{"formula": "SiO2 on Si3N4", "case": "Si atom (bonded to 3 O at 1.61 to 1.63 Å and 1 Si at 2.63 Å; 1.5 Å from the defect's centre; 3.4 Å into the amorphous SiO2 from the interface) at an O vacancy (charge 0; 2.7 Å into the amorphous SiO2 from the interface) in a stack", "xc": "DFT-HSE06", "remark": "one small model of the interface", "q_IAO(Si) in the ground state [e]": 1.40}
{"formula": "wurtzite AlN with 8.33% Ga and 8.33% Gd on the cation sublattice", "case": "0 GPa, Al40Ga4Gd4N48 quasirandom supercell, single configuration, one polar domain", "xc": "DFT-r2SCAN", "remark": "not checked against measurements", "stiffness tensor element c11 [GPa]": 348, "stiffness tensor element c12 [GPa]": 135, "stiffness tensor element c13 [GPa]": 110, "stiffness tensor element c33 [GPa]": 337, "stiffness tensor element c44 [GPa]": 100}
{"formula": "gaseous IrF2(OH)", "case": "name: difluoro(hydroxo)iridium", "xc": "B2GP-PLYP-D3(BJ)//ωB97X-D3(BJ)", "ΔE_elec(singlet − triplet) [eV]": 0.09}
{"formula": "cubic Al3Sc", "sg": "Pm-3m", "case": "interstitial Cl (Cl_i), another low-lying interstitial site, chlorine adjacent to 3 aluminum and 1 scandium atoms, 1.67 Å from the nearest aluminum position in the perfect crystal", "xc": "DFT-r2SCAN", "minimum Cl-Al distance [Å]": 2.23, "minimum Cl-Sc distance [Å]": 2.45}
{"formula": "cubic Lu3Ni6Si2", "sg": "Im-3m", "case": "cell and coordinates from the r²SCAN meta-GGA", "xc": "DFT-PBEsol", "ρ₀ × λ, isotropic constant electron mean free path [×10⁻¹⁶ Ω m²]": 41.8}
{"formula": "hydroxylated m-HfO2(-111) slab with 2.3 singly coordinated and 2.3 bridge-bonded OH groups per nm² of surface", "case": "surface Hf atom (bonded to 6 O, and to Cl of the adsorbate; 1.9 Å below the adsorbate-free surface's top heavy atom; one of 2 alike) beside intact adsorbed TiCl4, adsorbate coverage of 0.76 per nm²", "xc": "r2SCAN+rVV10", "remark": "a bond of the surface opens", "min. Hf-O bond distance [Å]": 2.01, "maximum bond distance r_max(Hf–O) [Å]": 2.27, "bond length between surface Hf and adsorbate Cl [Å]": 2.91}
{"formula": "layered hexagonal (held flat) AlN with Cr on 16.7% of the cation sites", "case": "stress-free, one quasi-random Al40Cr8N48 cell", "xc": "HSE06 on r2SCAN+rVV10 geometries", "remark": "not checked against measurements; an electronic state is unsure", "ΔE vs. wurtzite (B4) [meV per formula unit]": 82.4}
{"formula": "β-Ga2O3", "sg": "C2/m", "case": "Zr on Ga's site, octahedral Ga site, charge +1, no free-carrier scattering, 1e20 defects/cm³, averaged over directions", "xc": "HSE06 (partly with r2SCAN force constants) + T-matrix and Boltzmann transport", "remark": "the same calculation in r2SCAN missed its lab check on dopants that give free carriers; the defect's scattering is probably a little low", "200 K lattice thermal conductivity [W/m-K]": 23.0, "400 K lattice thermal conductivity [W/m-K]": 10.7, "600 K lattice thermal conductivity [W/m-K]": 7.16}
{"formula": "amorphous Al2O3 with 7.2 OH/nm²", "case": "reaction O-H* + Mo(MeCp)(CO)2(NO) → O-Mo(CO)2(NO)* + MeCpH (Mo(MeCp)(CO)2(NO) = dicarbonyl(methylcyclopentadienyl)(nitrosyl)molybdenum), at a gas pressure of 10 Pa, in a 1.11 nm² simulation cell", "xc": "transition-state theory on rev-vdW-DF2//r2SCAN+rVV10", "remark": "this method missed its lab check on sticking probabilities; a higher saddle may lie on the way; crowded by its periodic images; one patch of a glass that a learned potential made; the slab has a lower form; with estimated vibrations", "Arrhenius activation energy of the reaction from the adsorbed state at 250 °C [eV]": 1.13, "log10 k_fwd (k_fwd in s⁻¹, adsorbed reactant) at 250 °C": 1.5, "base-10 logarithm of the reverse rate coefficient in s⁻¹ at 250 °C": 10.7, "log10 of the reaction probability per impingement at T = 250 °C": -9.2}
{"formula": "Si0.5Ge0.5(100)-(2×1), with one H on each dimer atom", "case": "reaction Si-H* + Ti(OiPr)4 → Si-Ti(OiPr)3* + iPrOH (ligand exchange on a hydrogen-ended surface), 1.22 nm² cell", "xc": "r2SCAN+rVV10", "remark": "one random arrangement of the alloy", "d_Ti-Si (new bond, final state) [Å]": 2.60}
{"formula": "3C-SiC", "sg": "F-43m", "case": "W atom occupying a Si lattice site (W_Si), q = +2, defect density 1×10²⁰ cm⁻³, without phonon-carrier scattering", "xc": "r2SCAN + T-matrix and Boltzmann transport", "remark": "this method missed its lab check on dopants that give free carriers; the defect's scattering is probably a little low", "mean phonon-defect scattering rate at 2 THz (force-constant perturbation only) [ns⁻¹]": 0.14, "mean phonon-defect scattering rate at 3 THz (force-constant perturbation only) [ns⁻¹]": 0.73, "mean phonon-defect scattering rate at 4 THz (force-constant perturbation only) [ns⁻¹]": 2.3, "mean phonon-defect scattering rate at 6 THz (force-constant perturbation only) [ns⁻¹]": 11, "mean phonon-defect scattering rate at 8 THz (force-constant perturbation only) [ns⁻¹]": 37, "mean phonon-defect scattering rate at 12 THz (force-constant perturbation only) [ns⁻¹]": 47}
{"formula": "Ti(C2H5)I3* → TiI3* + C2H5* on Al-terminated γ-TiAl(110)", "xc": "RPBE//rev-vdW-DF2", "remark": "this method puts whole depositions too far uphill", "reaction energy with each species adsorbed separately [eV]": -0.15}